First-principles data

r2SCAN+SOC predicts that holes in cotunnite HfO2 in Pnma has a Seebeck coefficient (1e+18 cm⁻³ doping, 900 K) of 831 uV/K, a Seebeck coefficient (1e+19 cm⁻³ doping, 900 K) of 633 uV/K, a Seebeck coefficient (1e+20 cm⁻³ doping, 900 K) of 435 uV/K and a Seebeck coefficient (1e+21 cm⁻³ doping, 900 K) of 244 uV/K. r2SCAN+rVV10 and r2SCAN predicts that K$_{4}$CdAs$_{2}$ in R$\bar{3}$m, #166 has a Fröhlich coupling constant α for electrons of 1.17, a polaron binding energy E$_{pol}$ (electron) of 21 meV, an electron polaron effective mass of 0.31 m_0, a dimensionless Fröhlich hole–phonon coupling constant of 3.67, a binding energy of the hole polaron of 67 meV and an average energy of the polar longitudinal-optic modes of 17 meV.